Simulation summary

We ran RPA+rSE@PBEsol//r2SCAN+rVV10 on SiMe3(NMe2) adsorbed on α-cristobalite SiO2(101) with 2.4 OSiMe3 and 2.4 OH per nm² (coverage 0.61 per nm², intact) (remark: not checked against measurements; one of several forms of this termination) and found that its adsorption energy, negative when adsorption is favourable is -0.58 eV.
When Ca_Si in 4H-silicon carbide [P6_3mc, hexagonal] (4H polytype, quasi-cubic Si site, q = +1, spin moment 3 μB, without phonon-carrier scattering, isotropic average) is calculated with PBEsol (partly with r2SCAN force constants) + T-matrix and Boltzmann transport (remark: the same calculation in r2SCAN missed its lab check on dopants that give free carriers; the defect's scattering is probably a little low; leaves out scattering by the defect's spin or reorientation; from a small supercell, whose images affect the defect strongly), the 300 K lattice thermal conductivity at a defect density of 1E17 cm-3 is 419 W/m·K, the lattice thermal conductivity (LTC) with 1 × 10^18 defects/cm^3 at T = 300 K is 386 W/m·K, the 300 K lattice thermal conductivity at a defect density of 1E19 cm-3 is 293 W/m·K and the phonon thermal conductivity at 300 K and a defect density of 1 × 10²⁰ cm⁻³ is 148 W/m·K.
When H_i in wurtzite cadmium(II) sulfide [P6_3mc, hexagonal] is calculated with r2SCAN+rVV10 with HSE06 band edges, the E(1+/1-) - E_VBM is 2.00 eV and the E_CBM - E(1+/1-) is 0.23 eV.
When CNC(CH3)NC adsorbed on Rh(111) is calculated with RPBE//rev-vdW-DF2 (remark: the same calculation in rev-vdW-DF2 missed its lab check), the formation energy relative to CH4(g), NH3(g) and H2(g) is 6.29 eV.
We ran r2SCAN+rVV10//rev-vdW-DF2 on BF3* dissociation to BF2* + F* at the (110) surface of tungsten (remark: not checked against measurements) and found that its reaction energy with each species adsorbed separately is 0.21 eV.
We ran ωB97M-V//r2SCAN+rVV10 on the reaction Hf(NEtMe)4 → HfC12H32N4(H)* (in which the surface's O-H bond parts, with what it took from the surface in brackets; Hf(NEtMe)4 = tetrakis(ethylmethylamido)hafnium) at a full inhibitor layer of butylphosphonic acid (bound by BuPO3H2 + OH* → PC4H10O3* + H2O; 3.3 per nm²), less one molecule per cell, on amorphous HfO2 with 6.7 OH per 100 Å² of surface (1.19 nm² supercell) (remark: not checked against measurements; one patch of a glass that a learned potential made) and found that its reaction energy from the separated reactants to the adsorbed products is -2.22 eV.
We ran PBEsol (partly with r2SCAN force constants) + T-matrix and Boltzmann transport on Mo on Ga's site in zinc-blende GaAs [F-43m] (charge -1, no free-carrier scattering) (remark: the same calculation in r2SCAN missed its lab check on dopants that give free carriers; the defect's scattering is probably a little low; the change in the bonds probably reaches beyond the atoms calculated; from a small supercell, whose images affect the defect strongly; sensitive to a small gap between the defect's levels) and found that its 300 K lattice thermal conductivity at a defect density of 1E17 cm-3 is 35.9 W/m·K, its lattice thermal conductivity (LTC) with 1 × 10^18 defects/cm^3 at T = 300 K is 35.8 W/m·K, its 300 K lattice thermal conductivity at a defect density of 1E19 cm-3 is 34.7 W/m·K, its phonon thermal conductivity at 300 K and a defect density of 1 × 10²⁰ cm⁻³ is 28.1 W/m·K and its lattice thermal conductivity at 300 K for a defect concentration of 1 × 10²¹ cm⁻³ is 15.3 W/m·K.
We ran PBE0-D3(BJ)//ωB97X-D3(BJ) on the gas-phase dissociative electron attachment e⁻ + BCl2(NEt2) → BCl(NEt2) + Cl⁻ (remark: not checked against measurements) and found that its thermodynamic threshold energy at 0 K is 1.57 eV.